Within transition-state theory on rev-vdW-DF2//r2SCAN+rVV10, the etch step (*Ge)(*GeH)(*Si)Si(OH) + HCl(g) → (*Ge)(*GeH)(*Si)SiCl + H2O(g) (HCl replacing OH) on Si₀.₅Ge₀.₅(100) fully covered by OH–Si–Ge–H dimers, with the adsorbates on alternating sides of the row (at the Si that starts bonded to O at 1.66, Si at 2.36, Ge at 2.40 and Ge at 2.47 Å, whose 1.66 Å bond breaks, 1.22 nm² cell) (remark: r2SCAN+rVV10 missed its lab check on barriers; one random arrangement of the alloy) is found to have a log10 of the rate of crossing the barrier in s⁻¹ (from the gas at 1 Torr, per free site, 25 °C) of -4.2, a log10 of the rate of crossing the barrier in s⁻¹ (from the gas at 1 Torr, per free site, 250 °C) of -1.5, a log10 of the rate of crossing the barrier in s⁻¹ (from the gas at 1 Torr, per free site, 600 °C) of 0.0, a log10 of the rate constant of crossing the barrier in s⁻¹ (from the adsorbed state, 25 °C) of -1.4, a log10 of the rate constant of crossing the barrier in s⁻¹ (from the adsorbed state, 250 °C) of 4.4 and a log10 of the rate constant of crossing the barrier in s⁻¹ (from the adsorbed state, 600 °C) of 7.4. Within transition-state theory on r2SCAN+rVV10, the reaction GeH4(g) + Cl* → GeH3* + HCl(g) (exchange with a surface group; the two bonds swap partners) at a surface Si atom on chlorine-terminated Si(001)-2×1 surface (2.36 nm² cell) (remark: not checked against measurements) is found to have a log10 of the rate of crossing the barrier in s⁻¹ (from the gas at 1 Torr, per free site, 400 °C) of -10.0, a log10 of the rate of crossing the barrier in s⁻¹ (from the gas at 1 Torr, per free site, 600 °C) of -7.0, a log10 of the rate of crossing the barrier in s⁻¹ (from the gas at 1 Torr, per free site, 800 °C) of -5.0 and a log10 of the rate of crossing the barrier in s⁻¹ (from the gas at 1 Torr, per free site, 1000 °C) of -3.6. Within transition-state theory on HSE06-D3(BJ)//r2SCAN+rVV10 with a ωB97M-V cluster correction, the etch step (*Ge)SiHF2 + HCl(g) → *GeH + SiHClF2(g) (HCl breaking the last Si-Ge back bond) on Ge(111) surface with each topmost Ge atom bonded to one H atom (1.25 nm² cell) (remark: r2SCAN+rVV10 missed its lab check on barriers) is found to have a log10 of the rate of crossing the barrier in s⁻¹ (from the gas at 1 Torr, per free site, 25 °C) of -20.4, a log10 of the rate of crossing the barrier in s⁻¹ (from the gas at 1 Torr, per free site, 250 °C) of -10.7, a log10 of the rate of crossing the barrier in s⁻¹ (from the gas at 1 Torr, per free site, 600 °C) of -5.4, a log10 of the rate constant of crossing the barrier in s⁻¹ (from the adsorbed state, 25 °C) of -14.2 and a log10 of the rate constant of crossing the barrier in s⁻¹ (from the adsorbed state, 250 °C) of -3.4. The etch step (*O)Si(OH)3 + H2O(g) → *OH + Si(OH)4(g) (H2O breaking the last Si-O back bond; once the site has reacted with 1 H2O) on amorphous SiO₂ with an OH coverage of 4.1 nm⁻² (at a site where one Si atom starts bonded to O at 1.61, O at 1.62, O at 1.63, O at 1.64 Å, 1.45 nm² cell) was studied in transition-state theory on HSE06-D3(BJ)//r2SCAN+rVV10 (remark: r2SCAN+rVV10 missed its lab check on barriers; a higher saddle may lie on the way; one patch of a glass that a learned potential made; one site of one small amorphous model; the surface is metastable, as it has a lower form), where its log10 of the rate of crossing the barrier in s⁻¹ (from the gas at 1 Torr, per free site, 250 °C) equals -7.4, its log10 of the rate of crossing the barrier in s⁻¹ (from the gas at 1 Torr, per free site, 600 °C) equals -3.6, its log10 of the rate constant of crossing the barrier in s⁻¹ (from the adsorbed state, 25 °C) equals -14.7, its log10 of the rate constant of crossing the barrier in s⁻¹ (from the adsorbed state, 250 °C) equals -3.0 and its log10 of the rate constant of crossing the barrier in s⁻¹ (from the adsorbed state, 600 °C) equals 3.2. Within transition-state theory on RPBE//r2SCAN+rVV10, the reaction CH3(g) + H* → CH4(g) (abstraction by a radical) at a surface Al atom on H-covered AlN(0001) surface (H on three top atoms in four, 1.00 nm² cell) (remark: r2SCAN+rVV10 missed its lab check on barriers) is found to have a log10 of the rate of crossing the barrier in s⁻¹ (from the gas at 1 Torr, per free site, 1100 °C) of 3.4, a log10 of the rate of crossing the barrier in s⁻¹ (from the gas at 1 Torr, per free site, 1350 °C) of 3.4, a log10 of the rate of crossing the barrier in s⁻¹ (from the gas at 1 Torr, per free site, 1600 °C) of 3.4, a log10 of the rate constant of crossing the barrier in s⁻¹ (from the adsorbed state, 1100 °C) of 11.3 and a log10 of the rate constant of crossing the barrier in s⁻¹ (from the adsorbed state, 1350 °C) of 11.5. The ligand transfer F* + CCl4 → Cl* + CFCl3, which hands Cl to a top Al atom (originally bonded to 6 F) on α-AlF3(01-12) at its sixfold site (1.92 nm² cell) was studied in transition-state theory on HSE06-D3(BJ)//r2SCAN+rVV10 (remark: r2SCAN+rVV10 missed its lab check on barriers; a higher saddle may lie on the way; the barrier may be largely the molecule's release from another site; the saddle may be that of another motion), where its log10 of the rate of crossing the barrier in s⁻¹ (from the gas at 1 Torr, per free site, 150 °C) equals -2.9, its log10 of the rate of crossing the barrier in s⁻¹ (from the gas at 1 Torr, per free site, 250 °C) equals -2.0, its log10 of the rate of crossing the barrier in s⁻¹ (from the gas at 1 Torr, per free site, 350 °C) equals -1.4, its log10 of the rate constant of crossing the barrier in s⁻¹ (from the adsorbed state, 150 °C) equals 2.6, its log10 of the rate constant of crossing the barrier in s⁻¹ (from the adsorbed state, 250 °C) equals 4.6 and its log10 of the rate constant of crossing the barrier in s⁻¹ (from the adsorbed state, 350 °C) equals 5.9. The reaction GeH4(g) → GeH3* + H* (dissociative adsorption; GeH3 goes to the C atom and H to the Si atom) at an atom of a step's edge and the lower terrace's nearest (bare C and bare Si) on stepped 4H-SiC(0001) surface with bilayer steps, H-terminated except at the reaction site (2.62 nm² cell) was studied in transition-state theory on rev-vdW-DF2//r2SCAN+rVV10 (remark: r2SCAN+rVV10 missed its lab check on barriers; a barrierless path may exist; a lower path may exist), where its log10 of the rate of crossing the barrier in s⁻¹ (from the gas at 1 Torr, per free site, 1100 °C) equals 4.0, its log10 of the rate of crossing the barrier in s⁻¹ (from the gas at 1 Torr, per free site, 1350 °C) equals 4.0 and its log10 of the rate of crossing the barrier in s⁻¹ (from the gas at 1 Torr, per free site, 1600 °C) equals 4.1. Within transition-state theory on HSE06-D3(BJ)//r2SCAN+rVV10, the reaction GaCl3(g) → GaCl2* + Cl* (dissociative adsorption; GaCl2 goes to the Ga atom and Cl to the N atom) at two bonded surface atoms (bare Ga and bare N) on bare GaN(112̄0) (1.14 nm² cell) (remark: r2SCAN+rVV10 missed its lab check on barriers; a lower path may exist; its electronic state is in doubt) is found to have a log10 of the rate of crossing the barrier in s⁻¹ (from the gas at 1 Torr, per free site, 1100 °C) of 0.3, a log10 of the rate constant of crossing the barrier in s⁻¹ (from the adsorbed state, 700 °C) of -5.2, a log10 of the rate constant of crossing the barrier in s⁻¹ (from the adsorbed state, 900 °C) of -2.0 and a log10 of the rate constant of crossing the barrier in s⁻¹ (from the adsorbed state, 1100 °C) of 0.3. Within transition-state theory on rev-vdW-DF2//r2SCAN+rVV10, the etch step (*N)2(*NH)SiF + HCOOH(g) → (*N)2SiF(OCHO)···*NH2 (HCOOH adding across the Si-N back bond (to *NH)) on β-Si₃N₄(0001) terminated with 6.0 NH₂/nm² and 6.0 NH/nm² (1.50 nm² cell) (remark: r2SCAN+rVV10 missed its lab check on barriers; a lower path may exist) is found to have a log10 of the rate of crossing the barrier in s⁻¹ (from the gas at 1 Torr, per free site, 25 °C) of -8.3, a log10 of the rate of crossing the barrier in s⁻¹ (from the gas at 1 Torr, per free site, 250 °C) of -4.7, a log10 of the rate of crossing the barrier in s⁻¹ (from the gas at 1 Torr, per free site, 600 °C) of -2.6, a log10 of the rate constant of crossing the barrier in s⁻¹ (from the adsorbed state, 25 °C) of -6.9, a log10 of the rate constant of crossing the barrier in s⁻¹ (from the adsorbed state, 250 °C) of 1.0 and a log10 of the rate constant of crossing the barrier in s⁻¹ (from the adsorbed state, 600 °C) of 5.2. The reaction NH3(g) + CH3* → NH2* + CH4(g) (exchange with a surface group; the molecule's H atom bonds to the surface group's C atom, and the rest of the molecule stays on the surface) at a surface Ga atom on In₀.₂₅Ga₀.₇₅N(0001) with H background coverage around the reaction site (H on three top atoms in four, a neighbouring Ga bears H, 1.11 nm² cell) was studied in transition-state theory on HSE06-D3(BJ)//r2SCAN+rVV10 (remark: not checked against measurements; one random arrangement of the alloy), where its log10 of the rate of crossing the barrier in s⁻¹ (from the gas at 1 Torr, per free site, 700 °C) equals 3.2, its log10 of the rate of crossing the barrier in s⁻¹ (from the gas at 1 Torr, per free site, 900 °C) equals 3.1, its log10 of the rate of crossing the barrier in s⁻¹ (from the gas at 1 Torr, per free site, 1100 °C) equals 3.0, its log10 of the rate constant of crossing the barrier in s⁻¹ (from the adsorbed state, 700 °C) equals 5.4, its log10 of the rate constant of crossing the barrier in s⁻¹ (from the adsorbed state, 900 °C) equals 6.6 and its log10 of the rate constant of crossing the barrier in s⁻¹ (from the adsorbed state, 1100 °C) equals 7.5. Within transition-state theory on HSE06-D3(BJ)//r2SCAN+rVV10, the ligand transfer O* + SF4 → O-SF3* + F*, which hands F to a top W atom (originally bonded to 5 O) on pristine monoclinic WO₃(001) (1.08 nm² cell) (remark: not checked against measurements; a higher saddle may lie on the way; a lower path may exist) is found to have a log10 of the rate of crossing the barrier in s⁻¹ (from the gas at 1 Torr, per free site, 150 °C) of -11.5, a log10 of the rate of crossing the barrier in s⁻¹ (from the gas at 1 Torr, per free site, 250 °C) of -9.3, a log10 of the rate of crossing the barrier in s⁻¹ (from the gas at 1 Torr, per free site, 350 °C) of -7.7, a log10 of the rate constant of crossing the barrier in s⁻¹ (from the adsorbed state, 150 °C) of -6.7, a log10 of the rate constant of crossing the barrier in s⁻¹ (from the adsorbed state, 250 °C) of -3.1 and a log10 of the rate constant of crossing the barrier in s⁻¹ (from the adsorbed state, 350 °C) of -0.6. The ligand transfer Cl* + HCOOH → HCOO* + HCl, which hands HCOO to a top Cu atom (originally bonded to 4 Cl) on CuCl2(001) (1.67 nm² cell) was studied in transition-state theory on HSE06-D3(BJ)//r2SCAN+rVV10 (remark: r2SCAN+rVV10 missed its lab check on barriers; a lower magnetic state may exist; its electronic state is in doubt; the saddle may be that of another motion), where its log10 of the rate of crossing the barrier in s⁻¹ (from the gas at 1 Torr, per free site, 150 °C) equals -21.6, its log10 of the rate of crossing the barrier in s⁻¹ (from the gas at 1 Torr, per free site, 250 °C) equals -17.1, its log10 of the rate of crossing the barrier in s⁻¹ (from the gas at 1 Torr, per free site, 350 °C) equals -14.1, its log10 of the rate constant of crossing the barrier in s⁻¹ (from the adsorbed state, 150 °C) equals -13.7, its log10 of the rate constant of crossing the barrier in s⁻¹ (from the adsorbed state, 250 °C) equals -8.9 and its log10 of the rate constant of crossing the barrier in s⁻¹ (from the adsorbed state, 350 °C) equals -5.7. Within transition-state theory on RPBE//r2SCAN+rVV10, the reaction Al(CH3)3(g) + NH2* → NH(Al(CH3)2)* + CH4(g) (exchange with a surface group; the two bonds swap partners) at a surface In atom on InN(0001) with H background coverage around the reaction site (H on three top atoms in four, a neighbouring In bears H, 1.30 nm² cell) (remark: not checked against measurements; other bonds change too; the surface rearranged as it relaxed) is found to have a log10 of the rate of crossing the barrier in s⁻¹ (from the gas at 1 Torr, per free site, 400 °C) of -5.5, a log10 of the rate of crossing the barrier in s⁻¹ (from the gas at 1 Torr, per free site, 550 °C) of -4.4 and a log10 of the rate of crossing the barrier in s⁻¹ (from the gas at 1 Torr, per free site, 700 °C) of -3.6. Within transition-state theory on ωB97M-V//r2SCAN+rVV10, the ligand transfer F* + BCl3 → Cl* + BFCl2, which hands Cl to a top Al atom (originally bonded to 2 O and 2 F) on amorphous Al₂O₃ with 7.2 F/nm² (1.11 nm² cell) (remark: r2SCAN+rVV10 missed its lab check on barriers; a barrierless path may exist; a lower path may exist; one patch of a glass that a learned potential made; the surface is metastable, as it has a lower form) is found to have a log10 of the rate of crossing the barrier in s⁻¹ (from the gas at 1 Torr, per free site, 150 °C) of 4.6, a log10 of the rate of crossing the barrier in s⁻¹ (from the gas at 1 Torr, per free site, 250 °C) of 4.0, a log10 of the rate of crossing the barrier in s⁻¹ (from the gas at 1 Torr, per free site, 350 °C) of 3.6, a log10 of the rate constant of crossing the barrier in s⁻¹ (from the adsorbed state, 150 °C) of 9.9, a log10 of the rate constant of crossing the barrier in s⁻¹ (from the adsorbed state, 250 °C) of 10.3 and a log10 of the rate constant of crossing the barrier in s⁻¹ (from the adsorbed state, 350 °C) of 10.6. The reaction Zn(CH3)2(g) + H* → ZnCH3* + CH4(g) (exchange with a surface group; the molecule's C atom bonds to the surface group's H atom, and the rest of the molecule stays on the surface) at a surface P atom on InP(001) 2×2 surface under H coverage (one H on each dimer, 1.39 nm² cell) was studied in transition-state theory on RPBE//r2SCAN+rVV10 (remark: not checked against measurements), where its log10 of the rate of crossing the barrier in s⁻¹ (from the gas at 1 Torr, per free site, 400 °C) equals -7.3, its log10 of the rate of crossing the barrier in s⁻¹ (from the gas at 1 Torr, per free site, 550 °C) equals -5.5 and its log10 of the rate of crossing the barrier in s⁻¹ (from the gas at 1 Torr, per free site, 700 °C) equals -4.3. Within transition-state theory on ωB97M-V//r2SCAN+rVV10, the reaction AsH3(g) → AsH2* + H* (dissociative adsorption; AsH2 goes to the Ga atom and H to the P atom) at the two atoms of one dimer (bare Ga and bare P) on (2×4) mixed-dimer phase of the bare GaP(001) surface (2.36 nm² cell) (remark: r2SCAN+rVV10 missed its lab check on barriers) is found to have a log10 of the rate of crossing the barrier in s⁻¹ (from the gas at 1 Torr, per free site, 400 °C) of -1.7, a log10 of the rate of crossing the barrier in s⁻¹ (from the gas at 1 Torr, per free site, 550 °C) of -0.8, a log10 of the rate of crossing the barrier in s⁻¹ (from the gas at 1 Torr, per free site, 700 °C) of -0.2, a log10 of the rate constant of crossing the barrier in s⁻¹ (from the adsorbed state, 400 °C) of 4.9, a log10 of the rate constant of crossing the barrier in s⁻¹ (from the adsorbed state, 550 °C) of 6.4 and a log10 of the rate constant of crossing the barrier in s⁻¹ (from the adsorbed state, 700 °C) of 7.3.